DFT results

HISS run on monoclinic HfO2 (space group P21/c, #14), nickel dopant on a hafnium site, total magnetization (μB): 2 for q = -2, 1 for q = -3 (remark: a lower electronic state was found; one vibration describes it poorly; such values missed their lab check) finished: Huang Rhys factor (charge -2, from the geometry of charge -3) = 58, effective phonon energy (charge -2, along the -2/-3 configuration coordinate) = 25 meV, Huang Rhys factor (charge -3, from the geometry of charge -2) = 70, effective phonon energy (charge -3, along the -2/-3 configuration coordinate) = 18 meV
DD-r2SCAN run on alpha-quartz SiO2 (space group P3221, #154), silicon self-interstitial, total spin moment of 0 μB in the +2 charge state and 1 μB in the +1 charge state, with a metastable structure in the +1 charge state (remark: one vibration describes it poorly; such values missed their lab check) finished: Huang Rhys factor (charge +2, from the geometry of charge +1) = 54, effective phonon energy (charge +2, along the +2/+1 configuration coordinate) = 21 meV, Huang Rhys factor (charge +1, from the geometry of charge +2) = 110, effective phonon energy (charge +1, along the +2/+1 configuration coordinate) = 17 meV, emission width at 0 K (electron capture at charge +2) = 0.55 eV, emission width at 0 K (hole capture at charge +1) = 0.50 eV
DD-r2SCAN run on beta-Si3N4, lead dopant on a silicon site, total magnetization (μB): 1 for q = -1, 0 for q = -2 (remark: one charge is never the lowest (negative U); it has rearranged away from the named sites; one vibration describes it poorly; such values missed their lab check) finished: Huang Rhys factor (charge -1, from the geometry of charge -2) = 52, effective phonon energy (charge -1, along the -1/-2 configuration coordinate) = 20 meV, Huang Rhys factor (charge -2, from the geometry of charge -1) = 180, effective phonon energy (charge -2, along the -1/-2 configuration coordinate) = 15 meV, emission width at 0 K (hole capture at charge -2) = 0.40 eV
HISS run on alpha-Al2O3, bromine dopant on an oxygen site, total spin moment of 1 μB in the +2 charge state and 0 μB in the +1 charge state, with a metastable structure in the +2 charge state (remark: one charge is never the lowest (negative U); one vibration describes it poorly; such values missed their lab check) finished: Huang Rhys factor (charge +2, from the geometry of charge +1) = 41, effective phonon energy (charge +2, along the +2/+1 configuration coordinate) = 25 meV, Huang Rhys factor (charge +1, from the geometry of charge +2) = 65, effective phonon energy (charge +1, along the +2/+1 configuration coordinate) = 34 meV, emission width at 0 K (electron capture at charge +2) = 0.60 eV
DD-r2SCAN run on alpha-GaN, fluorine interstitial, total magnetization (μB): 0 for q = +1, 1 for q = 0 (remark: one charge is never the lowest (negative U); one vibration describes it poorly; from an extrapolated curve; such values missed their lab check) finished: Huang Rhys factor (charge +1, from the geometry of charge 0) = 45, Huang Rhys factor (charge 0, from the geometry of charge +1) = 110
HSE06 run on monoclinic Ga2O3, carbon interstitial, total spin moment of 1 μB in the +3 charge state and 0 μB in the +2 charge state, with a metastable structure in the +3 charge state (remark: one charge is never the lowest (negative U); one vibration describes it poorly; such values missed their lab check) finished: Huang Rhys factor (charge +3, from the geometry of charge +2) = 45, effective phonon energy (charge +3, along the +3/+2 configuration coordinate) = 32 meV, Huang Rhys factor (charge +2, from the geometry of charge +3) = 49, effective phonon energy (charge +2, along the +3/+2 configuration coordinate) = 45 meV
DD-r2SCAN run on monoclinic InGaZnO4 (space group P2/m, #10), oxygen–hydrogen defect pair (O(i)–H(i)), cation-ordered structure, total magnetic moment 1 μB for q = +2 and 0 μB for q = +1, metastable configuration at q = +1 (remark: the pair isn't bound at some charges; one vibration describes it poorly; from an extrapolated curve; such values missed their lab check) finished: Huang Rhys factor (charge +2, from the geometry of charge +1) = 30